Simulation summary

Crystal	Symmetry	Case	Method	Remark	Result
Mn replacing Ni at a (111) twin boundary in NiSi (MnP-type)	-	solute concentration per unit boundary area: 2.63 nm⁻²	PBEsol	-	magnetic moment of the Mn solute 1.84 μB
non-crystalline GeS2	-	reaction S-S + HCl → S-Cl + H-S of one molecule with one S-S bond, at one 2.06 Å bond picked for a low transition state, with the attacked S bonded to 1 S and 1 Ge, and the leaving S to 2 S at an angle of 107° to the bond, at the transition state	r²SCAN+rVV10	a learned potential made the glass; the highest of 3 saddles; a higher saddle may lie on the way	Bader charge of the attacked S -0.26 e; Bader charge of the leaving S 0.24 e; Bader charge of the molecule's Cl -0.62 e; Bader charge of the transferred H 0.19 e
β-Ga2O3	C2/m	Zn on Ga's site next to a vacancy of O, charge 0, spin 1/2, on the O site with 3 Ga at a mean 1.91 Å and the Ga site with 6 O at a mean 2.00 Å, about C1 symmetry, nucleus: O with 3 Ga at 1.84 to 1.95 Å, 1.84 Å from the atom with the most spin	PBEsol on HSE06 geometries	this charge is never the stable one	isotropic ¹⁷O hyperfine coupling a -43.7 MHz; axial ¹⁷O hyperfine coupling b (A∥ = a + 2b) -8.55 MHz; quadrupole coupling eQVzz/h of ¹⁷O 6.64 MHz; net spin on the atom (in its Voronoi cell) 0.056 electrons
(Mg, Zr)-codoped w-AlN with Mg on 8.33% and Zr on 8.33% of cation sites	-	(0001)-oriented film at -3% epitaxial strain, biaxial, one Al40Mg4Zr4N48 special quasirandom structure, uniform switching through the hexagonal layered (h-BN-type) phase	HSE06 on r²SCAN+rVV10 geometries	-	calculated band gap (at the transition state) 2.97 eV
4H-silicon carbide	-	defect pair of a magnesium-on-silicon substitution and a boron-on-silicon substitution, 4H polytype, charge state 0, S = 3/2, both on quasi-cubic Si sites, approximately C1 symmetry	r²SCAN on HSE06 geometries	the ground state is unsure	net spin on all the B atoms 0.00 electrons; net spin on all the C atoms 2.77 electrons; net spin on all the Mg atoms 0.15 electrons; net spin on all the Si atoms 0.09 electrons
amorphous SiOCN with 11 at.% H (Si40O40N18C10H14 model)	-	reaction Si-C + HCl → Si-Cl + H-C of one molecule with one Si-C bond, at one Si–C bond, 2.03 Å long, picked to give a low transition state, the attacked Si bound to 1 O, 1 N and 2 C and the leaving C bound to 4 Si at 99°, 115° and 116° to the bond	PBE0-D3(BJ) on r²SCAN+rVV10 geometries	the same calculation in r2SCAN+rVV10 missed its lab check on reaction energies; the glass is a bond-switching model	reaction energy (from the free gas and the empty glass, negative if favourable) -0.07 eV
freestanding HfO2 membrane with (111) faces and 5 cation layers, derived from the polar oIII polymorph (Pca2_1)	-	polar axis: c, adsorbed HCl: 3 per face, cell area: 45 Å²	r²SCAN on r²SCAN+rVV10 geometries	not checked against measurements; includes the effect of the field from its faces' net charge	excess energy per surface area (mean of both faces, relative to the crystal and free HCl at 0 K) 0.082 J/m²
an extra Ag atom in amorphous Zr2Al2O7	-	Fermi level at mid-gap	r²SCAN+rVV10 on r²SCAN geometries	not checked against measurements; a learned potential made the glass	most stable charge state 1 e
zinc-blende ZnS	F-43m	vanadium (V, which isn't a vacancy) on Zn's site, in its lowest form at each charge	r²SCAN	not checked against measurements	transition level above valence band (+1/0) 1.50 eV; pressure coefficient of the transition level's height above the valence band (+1/0) -5 meV/GPa; pressure coefficient of the transition level's depth below the conduction band (+1/0) 63 meV/GPa
CuI adsorbed on θ-CuAl2(101) (Al/Cu-terminated)	-	-	r²SCAN+rVV10//rev-vdW-DF2	the same calculation in rev-vdW-DF2 missed its lab check	adsorption energy (negative if bound) -3.84 eV; formation energy (against Cu(s), HI(g) and H2(g)) -1.83 eV
the reaction Ir(EtCp)(chd)* + O* → Ir(cyclo[CH2CHCHCHCHCH])(EtCp)* + OH* on Ir(211) precovered with 7.7 O per nm²	-	1.82 nm² cell, chd: 1,3-cyclohexadiene	optB88-vdW//rev-vdW-DF2	the same calculation in rev-vdW-DF2 missed its lab check on clean surfaces' barriers; the clean surface's cell may differ in width; it binds differently on the clean surface	energy of the transition state less that on the clean surface, both relative to the gas 3.25 eV
Al3Ni2	P-3m1	vacancy-assisted gold migration, Al-substitutional, in a pair with V_Al, rich limits at Δμ_i = 0 or zero vacancy formation energy, whichever is reached first, without other compounds	optB86b-vdW on r²SCAN geometries	the same calculation in r2SCAN missed its lab check; diffusion in real samples may be far faster	activation energy of diffusion with equilibrium vacancies (Ni-rich) 2.70 eV; activation energy of diffusion with equilibrium vacancies (Al-rich) 3.73 eV